crystal; symmetry; theory; result
hexagonal calcium hydroxide bromide (Ca(OH)Br); P63mc, no. 186; r2SCAN; "average atomic basin volume of calcium from Bader analysis 13.0 Å^3; average atomic basin volume of oxygen from Bader analysis 18.3 Å^3; average atomic basin volume of hydrogen from Bader analysis 2.4 Å^3; average atomic basin volume of bromine from Bader analysis 35.6 Å^3"
triclinic C24H32Br2N4O6; P-1, no. 2; r2SCAN+rVV10; "average atomic basin volume of carbon from Bader analysis 8.3 Å^3; average atomic basin volume of hydrogen from Bader analysis 5.9 Å^3; average atomic basin volume of oxygen from Bader analysis 17.1 Å^3; average atomic basin volume of nitrogen from Bader analysis 13.9 Å^3; average atomic basin volume of bromine from Bader analysis 35.4 Å^3"
RbCuIrBr6; C2; r2SCAN+rVV10; "average atomic basin volume of rubidium from Bader analysis 29.3 Å^3; average atomic basin volume of copper from Bader analysis 11.7 Å^3; average atomic basin volume of iridium from Bader analysis 16.2 Å^3; average atomic basin volume of bromine from Bader analysis 33.9 Å^3"
YAgMo2O8; C2/m; r2SCAN; "average atomic basin volume of silver from Bader analysis 18.8 Å^3; average atomic basin volume of yttrium from Bader analysis 12.0 Å^3; average atomic basin volume of molybdenum from Bader analysis 8.8 Å^3; average atomic basin volume of oxygen from Bader analysis 12.9 Å^3"